Computed values

triclinic C2H8Cl2N4O2Zn (P-1) / DD-RSH-CAM / theoretical band gap: 8.91 eV
MgHgZn4Te6 (P3m1) / GLLB-SC / theoretical band gap: 1.06 eV
monoclinic Cu2HgZrS2Te2 (C2) / HSE06 / theoretical band gap: 1.00 eV
hexagonal manganese diphosphide (P6/mmm) / HSE06 (remark: not the ground state) / theoretical band gap: 0.00 eV